First-principles data

Within DFT (PBE), AlIn2P2Sb (space group I-4m2, No. 119) is found to have a density of 4.479 g/cm³, a mean distance to the nearest neighbour of 2.556 Å, a lattice constant a of 4.255 Å, a lattice constant c of 18.04 Å and a mean distance from the P site to its 4 nearest neighbours of 2.524 Å.
Within DFT (PBEsol), Cu2PF (space group R-3m, No. 166) is found to have a density of 6.037 g/cm³, a mean distance to the nearest neighbour of 2.322 Å, a lattice constant a of 3.021 Å, a lattice constant c of 18.49 Å and a mean distance from the Cu site to its 6 nearest neighbours of 2.327 Å.
CaFe2Te4 (space group Imma) was studied in DFT (PBE), where its density equals 5.549 g/cm³, its mean distance to the nearest neighbour equals 2.730 Å, its lattice constant a equals 8.032 Å, its lattice constant b equals 8.033 Å, its lattice constant c equals 12.28 Å and its mean distance from the Te site to its 4 nearest neighbours equals 2.764 Å.
Within r2SCAN meta-GGA, Pb3SnCGe3 (space group Cm, No. 8) is found to have a density of 7.370 g/cm³, a mean distance to the nearest neighbour of 2.438 Å, a lattice constant a of 8.528 Å, a lattice constant b of 8.577 Å, a lattice constant c of 7.329 Å and a β of the conventional cell of 125.4 °.
Within DFT (PBE), chlorargyrite (silver monochloride) ((110) biaxial strain, ε = +3%) is found to have a density of 5.314 g/cm³, a mean distance to the nearest neighbour of 2.789 Å, a shortest distance from Ag to its first shell of neighbours of 2.789 Å, a longest distance from Ag to its first shell of neighbours of 2.887 Å and a strain normal to the (110) plane of -4.128 %. Measurements on unstrained AgCl (face centered cubic, Fm-3m) find a density of 5.56 g/cm³.
GeSn3O8 (space group Cmmm, No. 65) was studied in DFT (PBEsol), where its density equals 6.708 g/cm³, its mean distance to the nearest neighbour equals 1.974 Å, its lattice constant a equals 6.614 Å, its lattice constant b equals 6.640 Å, its lattice constant c equals 6.277 Å and its mean distance from the Sn site to its 6 nearest neighbours equals 2.064 Å.
melilite-type CdBa2Ge2O7 was studied in r2SCAN meta-GGA, where its density equals 5.133 g/cm³, its mean distance to the nearest neighbour equals 1.951 Å, its lattice constant a equals 8.674 Å, its lattice constant c equals 5.540 Å and its mean distance from the Cd site to its 4 nearest neighbours equals 2.173 Å.
Within DFT-LDA, FeCs2S2 (space group Ibam, No. 72) is found to have a density of 4.481 g/cm³, a mean distance to the nearest neighbour of 2.684 Å, a lattice constant a of 7.126 Å, a lattice constant b of 13.53 Å, a lattice constant c of 5.931 Å and a mean distance from the Fe site to its 4 nearest neighbours of 2.278 Å.
Within DFT (PBEsol), Ta2NaKS6 (space group P4/mmm, No. 123) is found to have a density of 4.642 g/cm³, a mean distance to the nearest neighbour of 2.593 Å, a lattice constant a of 4.795 Å, a lattice constant c of 9.588 Å and a mean distance from the S site to its 2 nearest neighbours of 2.398 Å.
Within DFT (PBE), Li3Pb (space group Fm-3m) is found to have a density of 5.037 g/cm³, a mean distance to the nearest neighbour of 2.901 Å, a lattice constant a of 6.700 Å and a mean distance from the Pb site to its 8 nearest neighbours of 2.901 Å. Experiment gives it a density of 5.06 g/cm³ (β-Li3Bi type, X-ray density, X-ray diffraction) and a = 6.687 Å (β-Li3Bi type, X-ray diffraction).
Within r2SCAN meta-GGA, Ga2MgLi (space group P2/m, No. 10) is found to have a density of 4.201 g/cm³, a mean distance to the nearest neighbour of 2.770 Å, a lattice constant c of 7.083 Å and a β of the conventional cell of 104.2 °.
Within DFT (PBEsol), Ga2V (space group P6222, No. 180) is found to have a density of 7.224 g/cm³, a mean distance to the nearest neighbour of 2.561 Å, a lattice constant a of 4.819 Å, a lattice constant c of 6.529 Å and a mean distance from the Ga site to its 10 nearest neighbours of 2.709 Å.
InGaAlSb3 (space group Imm2) was studied in DFT (PBEsol), where its density equals 5.189 g/cm³, its mean distance to the nearest neighbour equals 2.692 Å, its lattice constant a equals 4.427 Å, its lattice constant b equals 4.433 Å, its lattice constant c equals 18.81 Å and its mean distance from the Sb site to its 4 nearest neighbours equals 2.715 Å.
Within DFT (PBEsol), cubic perovskite lead metagermanate (-2% uniaxial strain parallel to [001]) is found to have a density of 9.675 g/cm³, a mean distance to the nearest neighbour of 2.066 Å, a shortest distance from Ge to its first shell of neighbours of 1.882 Å, a longest distance from Ge to its first shell of neighbours of 1.933 Å and a mean transverse strain of 0.661 %. As measured, unstrained PbGeO3 (phase not stated) has a density of 6.54 g/cm³ (single crystal).
Within DFT (PBE), copper indium oxide (space group R3m, No. 160) is found to have a density of 6.104 g/cm³, a mean distance to the nearest neighbour of 2.080 Å, a lattice constant a of 3.481 Å, a lattice constant c of 16.36 Å and a mean distance from the In site to its 4 nearest neighbours of 2.137 Å.
Cd4SeTe3 (space group P-4m2, No. 115) was studied in DFT (PBEsol), where its density equals 5.794 g/cm³, its mean distance to the nearest neighbour equals 2.753 Å, its lattice constant a equals 4.535 Å and its mean distance from the Cd site to its 4 nearest neighbours equals 2.769 Å.
ZrY (space group P-6m2, No. 187) was studied in DFT (PBE), where its density equals 5.489 g/cm³, its mean distance to the nearest neighbour equals 3.338 Å, its lattice constant a equals 3.419 Å, its lattice constant c equals 5.383 Å and its mean distance from the Y site to its 12 nearest neighbours equals 3.378 Å.
HfGa4O8 (space group C2/m, No. 12) was studied in DFT (PBEsol), where its density equals 6.364 g/cm³, its mean distance to the nearest neighbour equals 1.894 Å, its lattice constant a equals 12.21 Å, its lattice constant b equals 3.101 Å, its lattice constant c equals 9.632 Å and its β of the conventional cell equals 123.1 °.
Within DFT (PBE), Sr2TiSnO6 (space group C2/m) is found to have a density of 5.598 g/cm³, a mean distance to the nearest neighbour of 2.103 Å, a lattice constant a of 9.824 Å, a lattice constant b of 5.680 Å, a lattice constant c of 5.712 Å and a β of the conventional cell of 125.4 °.
Within DFT (PBEsol), zinc-blende ZnS (space group F-43m, No. 216) ((110) biaxial strain, ε = +0.75%) is found to have a density of 4.167 g/cm³, a mean distance to the nearest neighbour of 2.325 Å, a shortest distance from S to its first shell of neighbours of 2.325 Å, a longest distance from S to its first shell of neighbours of 2.331 Å and a strain normal to the (110) plane of -0.557 %. In the lab, unstrained ZnS (α, cubic, F-43m) shows a density of 4.09 g/cm³ (293 K).
hexagonal close-packed titanium was studied in DFT (PBEsol), where its density equals 4.754 g/cm³, its mean distance to the nearest neighbour equals 2.839 Å, its lattice constant a equals 2.902 Å, its lattice constant c equals 4.585 Å and its mean distance from the Ti site to its 12 nearest neighbours equals 2.871 Å. Experimentally, it has a density of 4.507 g/cm³ (hexagonal, 298 K) and a = 2.95, c = 4.683 Å (α, hcp).
Within DFT (PBE), SrCdPCl (space group Pmm2) is found to have a density of 4.059 g/cm³, a mean distance to the nearest neighbour of 2.698 Å, a lattice constant a of 4.781 Å, a lattice constant b of 5.168 Å, a lattice constant c of 4.412 Å and a mean distance from the Sr site to its 2 nearest neighbours of 2.756 Å.
ZrW2 (space group Fd-3m) (+2.25% biaxial strain in the (001) plane) was studied in DFT (PBE), where its density equals 13.34 g/cm³, its mean distance to the nearest neighbour equals 2.844 Å, its shortest distance from W to its first shell of neighbours equals 2.704 Å, its longest distance from W to its first shell of neighbours equals 2.765 Å and its strain normal to the (001) plane equals -2.318 %. In the lab, unstrained ZrW2 (Cu2Mg type, Fd-3m) shows a density of 14.31 g/cm³.
TlGeI3 (space group Pm-3m, No. 221) was studied in r2SCAN meta-GGA, where its density equals 5.527 g/cm³, its mean distance to the nearest neighbour equals 3.154 Å, its lattice constant a equals 5.825 Å and its mean distance from the Tl site to its 12 nearest neighbours equals 4.119 Å.
Within r2SCAN meta-GGA, PdIn (space group Pm-3m) is found to have a density of 10.48 g/cm³, a mean distance to the nearest neighbour of 2.834 Å, a lattice constant a of 3.273 Å and a mean distance from the In site to its 8 nearest neighbours of 2.834 Å. In the lab, it shows a = 3.25 Å (B2).
AlGa5PSb5 (space group Cm, No. 8) was studied in DFT (PBE), where its density equals 4.945 g/cm³, its mean distance to the nearest neighbour equals 2.594 Å, its lattice constant a equals 16.02 Å, its lattice constant b equals 4.305 Å, its lattice constant c equals 10.28 Å and its β of the conventional cell equals 105.9 °.
GeHfO3 (space group Pm-3m) was studied in DFT (PBE), where its density equals 7.224 g/cm³, its mean distance to the nearest neighbour equals 2.218 Å, its lattice constant a equals 4.097 Å and its mean distance from the Hf site to its 6 nearest neighbours equals 2.048 Å.
Co2Ti (space group P63/mmc, No. 194) was studied in DFT (PBEsol), where its density equals 7.790 g/cm³, its mean distance to the nearest neighbour equals 2.431 Å, its lattice constant a equals 4.647 Å, its lattice constant c equals 7.556 Å and its mean distance from the Co site to its 6 nearest neighbours equals 2.327 Å.
TaHfN (space group Pmn21, No. 31) (Pmn21 ordering, 50% unlike pairs) was studied in r2SCAN meta-GGA, where its density equals 14.63 g/cm³ and its mean distance to the nearest neighbour equals 2.181 Å.
Ba3SrO2Cl4 (space group Cm) was studied in DFT (PBE), where its density equals 3.821 g/cm³, its mean distance to the nearest neighbour equals 2.712 Å, its lattice constant a equals 14.06 Å, its lattice constant b equals 6.565 Å, its lattice constant c equals 7.343 Å and its β of the conventional cell equals 120.3 °.
AgAu6Mg5 (space group P3m1) was studied in DFT (PBEsol), where its density equals 10.82 g/cm³, its mean distance to the nearest neighbour equals 2.782 Å, its lattice constant a equals 3.034 Å, its lattice constant c equals 27.18 Å and its mean distance from the Mg site to its 12 nearest neighbours equals 2.971 Å.
Bi2Pt3Se2 (space group I213, No. 199) (-2% uniaxial strain parallel to [110]) was studied in DFT (PBE), where its density equals 11.84 g/cm³, its mean distance to the nearest neighbour equals 2.567 Å, its shortest distance from Pt to its first shell of neighbours equals 2.458 Å, its longest distance from Pt to its first shell of neighbours equals 2.469 Å and its mean transverse strain equals 0.866 %.